crystal & symmetry & method & result \\
\hline
Sc2C & Fd-3m & LDA & DOS within ~0.4 eV of E$_F$ 0.827 states/eV per atom \\
moncheite (PtTe$_2$) & - & N12 & DOS within ~0.4 eV of E$_F$ 0.404 states/eV per atom \\
Ge1 Se1 & #36 & rVV10 & DOS within ~0.4 eV of E$_F$ 0.161 states/eV per atom; maximum phonon frequency at Γ (simulation cell) 288.2 cm⁻¹ \\
As1 La2 Te1 & #12 & SCAN & DOS within ~0.4 eV of E$_F$ 0.419 states/eV per atom \\